{"compound": "Pb₂MgS₃", "space_group": "P3̄m1, no. 164", "method": "PBEsol", "lowest optical-branch frequency at the BZ center (negative for an imaginary mode) [cm-1]": 49.58}
{"compound": "Ag₄Au₄Se₃S", "space_group": "Cm, no. 8", "method": "optB86b-vdW", "harmonic average of the effective mass of holes over crystal directions [m0]": 0.380}